First-principles data

CaAl4Te7 in Pmn21 was studied in r2SCAN+rVV10, where its C44 equals 7.0 GPa, its C55 equals 12.5 GPa and its C66 equals 10.9 GPa.
tetragonal ordered Hf0.5Ti0.5Pt3 in P4/mmm was studied in r2SCAN meta-GGA, where its C11 equals 378 GPa, its C12 equals 193 GPa, its C13 equals 193 GPa, its C33 equals 378 GPa, its C44 equals 141 GPa and its C66 equals 141 GPa.
Within r2SCAN meta-GGA, monoclinic Ni6CuZn2 in C2/m is found to have a C11 of 299 GPa, a C12 of 159 GPa, a C13 of 111 GPa, a C22 of 252 GPa, a C23 of 160 GPa and a C33 of 301 GPa.
Within r2SCAN meta-GGA, monoclinic K2Be(SO4)2·2H2O in P2_1/c is found to have a C44 of 9.7 GPa, a C55 of 11.5 GPa, a C66 of 14.3 GPa, a C15 of 3.4 GPa, a C25 of 1.1 GPa and a C35 of -6.7 GPa.